DFT results

r2SCAN+rVV10 run on LiInThTe3 in Cmcm, no. 63 finished: average QTAIM charge of Li = 0.87 e, average QTAIM charge of In = 0.59 e, average QTAIM charge of Th = 2.02 e, average QTAIM charge of Te = -1.16 e
r2SCAN+rVV10 run on MgGa2Br2Cl6 in P-3, no. 147 finished: average QTAIM charge of Mg = 1.75 e, average QTAIM charge of Ga = 1.58 e, average QTAIM charge of Br = -0.46 e, average QTAIM charge of Cl = -0.67 e
r2SCAN+rVV10 run on TaI5Cl6 in P-1 finished: average QTAIM charge of Ta = 2.60 e, average QTAIM charge of I = 0.15 e, average QTAIM charge of Cl = -0.56 e
r2SCAN meta-GGA run on Mg2Ir in I4/mcm, no. 140 finished: average QTAIM charge of Mg = 1.51 e, average QTAIM charge of Ir = -3.02 e